## ordered Sn$_{0.5}$Ge$_{0.5}$F$_{2}$ (C222$_{1}$)
r2SCAN+rVV10 results
volume: 16.4 Å³/atom

## TlF (F-43m)
HSE06 results
computed band gap: 3.82 eV

## bismuth(III) bromide (BiBr$_{3}$) (R$\bar{3}$)
r2SCAN+D4 results
mean electron effective mass: 0.81 m_e

## Cs2 S3 Ti1 (Cmcm)
r2SCAN results
static dielectric constant: 10.8

## Hf1 N2 Th1 (R$\bar{3}$m)
r2SCAN results
density: 12.95 g/cm³
energy above competing phases: 22 meV/atom
cohesive energy: 7.27 eV/atom
states at Fermi level: 0.26 per eV per atom

## CuSb5S8 (P-1)
r2SCAN+rVV10 results
formation energy: -0.30 eV/atom

## Mo1 Nb1 O6 Rb1 (Cc)
r2SCAN results
computed least direct gap: 3.34 eV

## Hf3 Ni3 Sb4 (I$\bar{4}$3d)
r2SCAN+rVV10 results
formation energy: -0.63 eV/atom

## cubic perovskite KPaO$_{3}$
r2SCAN+rVV10 results
static dielectric constant: 18.4

## cesium dititanate (Cs$_{2}$Ti$_{2}$O$_{5}$) (P$\bar{4}$3m)
r2SCAN+rVV10 results
formation energy: -2.81 eV/atom

## Be1 Br3 Na1 (C2/c)
r2SCAN, of the electrons alone, at long wavelengths results
birefringence: 0.022
refractive index: 1.728

## Ac1 F7 Pb2 (I4/mmm), temperature: 300
PET-OMat, anharmonic (SCPH) (on a structure that the potential relaxed and DFT didn't) results
lowest static frequency in the superlattice at 300 K by SCPH in a learned potential: -72 cm⁻¹
static frequency of the softest mode that doubles the cell at 300 K by SCPH in a learned potential: -71 cm⁻¹
static frequency of the lowest optical mode at Γ, if it's polar, at 300 K by SCPH in a learned potential: 34 cm⁻¹
anharmonicity σ at 300 K by SCPH in a learned potential: 0.65

## Cr1 F6 Lu1 (R$\bar{3}$)
r2SCAN+U results
largest atomic moment: 2.39 μB
magnetisation: 0.00 T
lead of parallel spins over the best other order: -1 meV per magnetic atom

## half-Heusler ScPtSb
r2SCAN+rVV10 results
computed Kane energy of the transition across the least direct gap: 6.15 eV
computed height of the onset of absorption above the band gap: 0.42 eV

## Ga9 H2 Sb7 Te2 (Amm2)
r2SCAN+D4 results
density: 5.26 g/cm³
energy above competing phases: 38 meV/atom

## NaBiNb2O7 (P212121)
HSE06 results
formation energy: -2.32 eV/atom

## Li5 Si2 (R$\bar{3}$m)
r2SCAN results
net magnetic moment: 0.00 μB/atom

## Cs3 Ge4 Ni1 (Pmmn)
r2SCAN+rVV10 results
density: 4.59 g/cm³
cohesive energy: 3.14 eV/atom
states at Fermi level: 0.255 per eV per atom

## Al1 I5 Pb1 (P4/n)
r2SCAN+rVV10, averaged at 300 K results
mean hole mass: 0.44 mₑ

## Be3 N4 W1 (P$\bar{4}$3m)
DD-r2SCANH with spin-orbit coupling results
computed band gap: 4.71 eV

## BiSbI2 (C2/m)
r2SCAN+D4 results
volume: 40.4 Å³/atom

## SrCuGe (P-6m2)
r2SCAN results
width of the clear window above the lowest plasmon: 0.00 eV
width of the hyperbolic range of photon energy: 0.38 eV
chroma C*: 12
lightness L*: 85
redness a*: -6
yellowness b*: 11

## TlInTe (P-3m1), wavelength: 633, thickness: 10
PBEsol results
least plasma energy over polarisations: 3.32 eV
reflectance at 633 nm: 65 %
plasmonic quality −ε1/ε2 at 633 nm: 0.00
lightness L*: 86
redness a*: -1
yellowness b*: 2

## F4 Rb3 Tl1 (Pm$\bar{3}$m)
r2SCAN results
hole mass in the heaviest direction: 0.71 mₑ
holes' distance to the next band at their edge: 2.18 eV
electrons' least distance to the next band, among the states near their edge: 0.89 eV
holes' least distance to the next band, among the states near their edge: 2.03 eV
mean mass of the heavier carrier: 0.74 mₑ
ratio of the heavier carrier's mean mass to the lighter one's: 1.03

## Cu2 Rb1 S2 (Pnnm)
rev-vdW-DF2 results
formation energy: -0.55 eV/atom

## N2 Na2 O5 (C2)
r2SCAN results
remark: without LO-TO splitting
highest zone-center phonon frequency: 1399 cm-1

## Ca4Rh6TlP6 (Im-3m)
PBEsol, Reuss's bound at 300 K results
Reuss bulk modulus at 300 K by PBEsol: 96.5 GPa

## AuCrO2 (P63/mmc)
r2SCAN+U+rVV10 results
net magnetic moment: 0.00 μB/atom

## Mg2 Pt4 Si1 (P4/mmm)
phonons alone in r2SCAN, at 300 K results
mean free path of electrons at 300 K in r2SCAN: 23.2 nm

## Cs2 Hf1 Li2 Te4 (C2/m)
r2SCAN results
net magnetic moment: 0.00 μB/atom

## Lu1 Os1 Si1 (Pnma)
r2SCAN results
density: 12.76 g/cm³
energy above competing phases: -2 meV/atom
cohesive energy: 6.49 eV/atom
states at Fermi level: 0.81 per eV per atom

## Be2 Ir3 Si1 (P$\bar{3}$m1)
r2SCAN results
resistivity at 300 K of a square wire 8 nm wide in r2SCAN: 17.6 μΩ cm